DFT results

Q: What does HSE06 hybrid DFT give for orthorhombic Ni5Si in Cmmm?
A: The density of states N(E) averaged over approximately E_F ± 0.2 eV is 0.275 states/eV per atom, the spin polarization near the Fermi level is -7.13 % and the largest on-site spin moment is 0.793 μB.

Task: estimate the MS0 result for the (110) surface of Ca2Au3Al4Si2 in Cmmm (4.1 Å film) (remark: doubtful).
Answer: density of states N(E) averaged over approximately E_F ± 0.2 eV 0.355 states/eV per atom

Task: estimate the r2SCAN meta-GGA result for the monoclinic MgLa2Pt2Al3(010) surface in Cm (10.8-Å-thick slab).
Answer: density of states N(E) averaged over approximately E_F ± 0.2 eV 0.613 states/eV per atom

Task: estimate the HSE06 hybrid DFT result for the orthorhombic LaNiAu2(001) surface in Cmcm (11.2-Å-thick slab).
Answer: density of states N(E) averaged over approximately E_F ± 0.2 eV 0.286 states/eV per atom

Task: estimate the rVV10 result for a sheet of PdBr3 in C2/m (1 layer) (remark: doubtful: the average over energy may be far from the value at the Fermi level itself, and can even change the other way).
Answer: density of states N(E) averaged over approximately E_F ± 0.2 eV 1.658 states/eV per atom

Task: estimate the r2SCAN meta-GGA result for a (001) film of Hf2Sn (about 14 Å thick, with Nb for the outermost Hf).
Answer: density of states N(E) averaged over approximately E_F ± 0.2 eV 1.012 states/eV per atom

Task: estimate the HSE06 hybrid DFT result for a (11-20) film of Ni2Ga2Al (about 8 Å thick (on the ordered crystal's own axes), with Si for the outermost Al).
Answer: density of states N(E) averaged over approximately E_F ± 0.2 eV 0.330 states/eV per atom

Q: What does TM give for the tetragonal HfNb2Mo(110) surface in P4/mmm (4.6-Å-thick slab)?
A: The density of states N(E) averaged over approximately E_F ± 0.2 eV is 1.330 states/eV per atom.

Q: What does r2SCAN meta-GGA give for the rhombohedral BaPd2Au(11-20) surface in R-3m (4.6-Å-thick slab)?
A: The density of states N(E) averaged over approximately E_F ± 0.2 eV is 0.511 states/eV per atom.

Q: What does r2SCAN meta-GGA give for a (101) surface slab of PdAuAl4 (~14 Å thick ({111} of the parent cubic lattice), outermost Al replaced by In)?
A: The density of states N(E) averaged over approximately E_F ± 0.2 eV is 0.363 states/eV per atom.

Q: What does HSE06 hybrid DFT give for the tetragonal Y4CS3(100) surface in I4/mmm (13.4-Å-thick slab)?
A: The density of states N(E) averaged over approximately E_F ± 0.2 eV is 0.301 states/eV per atom.

Task: estimate the r2SCAN meta-GGA result for the hexagonal Ti6ZnAs2(10-10) surface in P-62m (11.9-Å-thick slab).
Answer: density of states N(E) averaged over approximately E_F ± 0.2 eV 1.057 states/eV per atom

Task: estimate the r2SCAN+rVV10 result for the tetragonal MgHf2Ir3(110) surface in P4/mmm (8.9-Å-thick slab) (remark: doubtful).
Answer: density of states N(E) averaged over approximately E_F ± 0.2 eV 0.463 states/eV per atom

Q: What does r2SCAN+rVV10 give for the cubic YPdNiIn(110) surface in F-43m (4.6-Å-thick slab)?
A: The density of states N(E) averaged over approximately E_F ± 0.2 eV is 0.532 states/eV per atom.

Task: estimate the BEEF-vdW result for a (100) surface slab of YFe4Ge2 (~7 Å thick).
Answer: density of states N(E) averaged over approximately E_F ± 0.2 eV 0.921 states/eV per atom, spin polarization near the Fermi level -17.53 % and largest on-site spin moment 2.059 μB

Task: estimate the HSE06 hybrid DFT result for the tetragonal LaAgCuGe2(100) surface in I-4m2 (6.4-Å-thick slab) (remark: doubtful).
Answer: density of states N(E) averaged over approximately E_F ± 0.2 eV 0.330 states/eV per atom

Task: estimate the r2SCAN meta-GGA result for a (11-20) surface slab of Ta2Nb2C3 (approximately 8 Å thick, indexed in the ordered unit cell, with W on the outermost Ta sites).
Answer: density of states N(E) averaged over approximately E_F ± 0.2 eV 0.480 states/eV per atom

Q: What does DFT-LDA give for the tetragonal Ti5Sb3(101) surface in I4/mcm (9.6-Å-thick slab)?
A: The density of states N(E) averaged over approximately E_F ± 0.2 eV is 1.112 states/eV per atom.

Q: What does HSE12s+SOC give for the tetragonal WIr2Al(110) surface in P4/mmm (10.0-Å-thick slab)?
A: The density of states N(E) averaged over approximately E_F ± 0.2 eV is 0.464 states/eV per atom.

Task: estimate the DFT-LDA result for the (100) surface of Au4GaSnSb2 in I4/mmm (14.0 Å film) (remark: doubtful).
Answer: density of states N(E) averaged over approximately E_F ± 0.2 eV 0.482 states/eV per atom

Q: What does r2SCAN+rVV10 give for orthorhombic Zr3Fe in Cmcm?
A: The density of states N(E) averaged over approximately E_F ± 0.2 eV is 1.100 states/eV per atom.

Q: What does vdW-DF3-opt1 give for a (001) surface slab of Cu3Sn (~10 Å thick)?
A: The density of states N(E) averaged over approximately E_F ± 0.2 eV is 0.385 states/eV per atom.

Q: What does r2SCAN meta-GGA give for a (100) film of YCo2BGe (about 7 Å thick (on the ordered crystal's own axes), with Pt for the outermost Co)?
A: The density of states N(E) averaged over approximately E_F ± 0.2 eV is 0.473 states/eV per atom.

Task: estimate the r2SCAN meta-GGA result for tetragonal SrRuSb2 in P4/nmm (remark: doubtful).
Answer: density of states N(E) averaged over approximately E_F ± 0.2 eV 0.364 states/eV per atom